Computed values

Ba3Mg9Ag2 (space group Immm) / r2SCAN / formation energy: -0.05 eV/atom
LaAgF4 (space group P4/mmm) / r2SCAN / energy offset between the first and second valence bands: 0.00 eV
Yb5Ag3 (space group I4/mcm) / r2SCAN / absorptive part of the interband relative permittivity at 3 eV: 5.1 / absorptive part of the interband relative permittivity at 5 eV: 2.4
CsFeScS3 (space group Cmcm) / r2SCAN / electric field gradient V_zz at Sc: 1.39 ×10²¹ V/m² / quadrupole asymmetry parameter for scandium: 0.64 / magnitude of the Sc quadrupole coupling constant: 7.38 MHz / highest-frequency Sc NQR line: 1.51 MHz
PdGeO4 (space group C2/m) / HSE06 / calculated E_gap: 3.11 eV
Zr4RuCu (space group Cmmm) / r2SCAN / electric field gradient V_zz at Ru: -3.20 ×10²¹ V/m² / quadrupole asymmetry parameter for ruthenium: 0.13 / magnitude of the Ru quadrupole coupling constant: 35.6 MHz / highest-frequency Ru NQR line: 10.7 MHz / electric field gradient V_zz at Cu: -2.66 ×10²¹ V/m² / quadrupole asymmetry parameter for copper: 0.11
YSc2Fe (space group P4/mmm) / r2SCAN / volume-normalized absorption cross section of a small nanosphere in water (400–700 nm): 20 μm²/μm³ / volume-normalized absorption cross section of a small nanosphere in water (700–1350 nm): 6.0 μm²/μm³
C6H9NO4 (space group P212121) / r2SCAN+rVV10 / effective hole mass along the crystallographic c axis: 2.6 mₑ / hole effective mass along a: 7.4 mₑ / effective hole mass parallel to b: 10 mₑ